Computed values

LiCo6Ge6 (P6/mmm), (10-11) surface, 3.7 Å film by DFT-PBEsol → calculated band gap Eg 0.00 eV
ZrTiSn (#157) by DFT-HSE06 → DOS within ~0.4 eV of EF 0.513 states/eV per atom
KAsSe2 (#9), S-for-Se substitution (S_Se) (site 2 of 4), 1 of 16 replaced by DFT-PBEsol → unit-cell edge length a 7.717 Å, b-axis lattice constant 10.65 Å, lattice constant c 12.54 Å, ⟨d⟩ from the doped site to its 2 NNs 2.312 Å, lattice volume change on a per-atom basis -0.050 %
eta-manganese(II) nitride, (110) surface, 4.0 Å thick film by SevenNet-0 (machine-learned potential) (remark: not the ground state) → specific surface energy 0.64 J/m²
MgZrSe2 (#194) by DFT-PBEsol → lowest q = 0 optical phonon frequency ν_opt (minus sign if imaginary) 66.65 cm^-1
Ni3AsS (#26) by DFT-HSE06 (remark: doubtful: it includes the strain energy of another functional's geometry) → formation energy from the elements -0.30 eV per atom
Mg2HgZnS4 (#121), (100) surface, 14.2 Å thick film by HISS+SOC → calculated band gap Eg 3.23 eV
Ba2CoN2, (001)-oriented slab, thickness t ≈ 13 Å (ordered-cell indices) by DFT-HSE06 → magnetic moment 0.20 μ_B/atom
La3IrPd2Sn3 (#189), (10-10) surface, 19.6 Å thick film by r2SCAN+SOC → electron work function 2.61 eV
B1 cadmium oxide by v2-sregTM → DOS within ~0.4 eV of EF 0.290 states/eV per atom
RaCoO6At (#149) by DFT-r2SCAN → V/N 15.7 Å³/atom
Mo2WMn6Si3 (#12) by DFT-r2SCAN → DOS within ~0.4 eV of EF 0.482 states/eV per atom, shear modulus (VRH average) 149.3 GPa, Young's modulus (Voigt–Reuss–Hill average) 380.6 GPa, WMn2Si–MoMn2Si mixing energy (P4/mmm endmembers as reference) 0.403 meV per atom, Voigt-Reuss-Hill Poisson ratio ν_VRH 0.275, polycrystalline longitudinal sound velocity 7.230 km/s
Ti2Pd2GaSb (#122), (110) surface, 6.4 Å thick film by DFT-PBEsol → specific surface energy 1.77 J/m²
Pt2Pd5 (#12) by DFT-r2SCAN → V/N 15.0 Å³/atom
Nb3S4 (#176), C-for-S substitution (C_S) (6-fold site), 1 of 16 replaced by DFT-r2SCAN → DOS within ~0.4 eV of EF 0.396 states/eV per atom
wurtzite magnesium selenide (#186), Ga-for-Mg substitution (Ga_Mg), 1 of 24 replaced by WC (remark: doubtful: the moment doesn't fit the electron count, so bands are partly filled on this k-mesh) → total spin magnetic moment of the cell 0.750 Bohr magnetons, maximum spin magnetic moment on a single atom 0.203 Bohr magnetons
TiSi3TaC5 (P3m1), neutral Ti vacancy, 40-atom cell, from the pure elements by WC (remark: doubtful: it includes the strain energy of another functional's geometry) → defect formation energy 6.04 eV
In3Ga3Al2P8 (#16), B-for-Al substitution (B_Al), 1 of 4 replaced by DD-RSH-CAM+SOC → calculated largest energy gap near the Fermi level 2.046 eV, calculated energy gap between occupied and unoccupied states 2.046 eV
InSn5, (010)-oriented slab, ~14 Å thick ({110} of the parent tetragonal lattice), outermost Sn replaced by Pb by AM05 → electron work function 3.34 eV
BaPdO3 (#186) by DFT (LDA) → effective mass of electrons 1.50 mₑ
2H-YCuO2 (#194), Si-for-Cu substitution (Si_Cu), with 12.5% silicon by DFT-r2SCAN → unit-cell edge length a 3.557 Å, lattice constant c 11.07 Å, ⟨d⟩ from the doped site to its 2 NNs 1.664 Å, lattice volume change on a per-atom basis -0.810 %
Hg2ZnS3 (#36), (010) surface, 10.5 Å thick film by rMS-RPBEl (remark: doubtful: it includes the strain energy of another functional's geometry) → specific surface energy 0.11 J/m²
antiperovskite Y3AlC, Hg-for-Al substitution (Hg_Al), 1 of 8 replaced by DFT-HSE06 (remark: doubtful: the moment doesn't fit the electron count, so bands are partly filled on this k-mesh) → calculated energy gap between occupied and unoccupied states 0.000 eV, total spin magnetic moment of the cell 0.750 Bohr magnetons, maximum spin magnetic moment on a single atom 0.113 Bohr magnetons
CoNi3Cu2, (0001) film, about 12 Å thick, with Pd for the outermost Ni by DFT-HSE06 (remark: doubtful: the run may have ended in a false, metastable or unconverged electronic or spin state) → electron work function 4.83 eV
Mg2Cd2Zn4AsTe7 (Cm), middle pair by GAM (remark: doubtful: it includes the strain energy of another functional's geometry) → E(pair) − E(isolated defects) -0.012 eV
ScCu5Sn2 (#123), neutral Cu vacancy defect (Vac_Cu) (13-fold site), supercell size: 32 atoms by DFT-PBEsol → mean outward NN displacement Δr around the defect -0.026 Å, maximum host-atom displacement 0.228 Å
zircon-type gadolinium vanadate, Si-for-O substitution (Si_O), 1 of 24 replaced by DFT-PBEsol → unit-cell edge length a 7.184 Å, lattice constant c 6.484 Å, average distance from the dopant atom to the nearest neighboring atom 1.762 Å, lattice volume change on a per-atom basis 2.873 %
WMo2Ru5 (#42) by HISS → DOS within ~0.4 eV of EF 0.505 states/eV per atom
Li6FeCl8 (#225), Br-for-Cl substitution (Br_Cl) (6-fold site), with 12.5% bromine by SCAN+rVV10 (remark: doubtful: the average over energy may be far from the value at the Fermi level itself, and can even change the other way) → DOS within ~0.4 eV of EF 0.280 states/eV per atom
Si2CN4 (#41) by DFT-HSE06 → calculated largest energy gap near the Fermi level 5.783 eV, calculated energy gap between occupied and unoccupied states 5.783 eV
Ni7Si (#225), neutral C interstitial (C_i), supercell size: 32 atoms by DFT-PBEsol (remark: doubtful) → total spin magnetic moment of the cell 6.41 Bohr magnetons
LaRhP (#109), (110) surface, 4.3 Å thick film by DFT-HSE06 → calculated band gap Eg 0.00 eV [measured: bulk LaRhP (I41md): band gap = 0 eV (a metal, no gap)]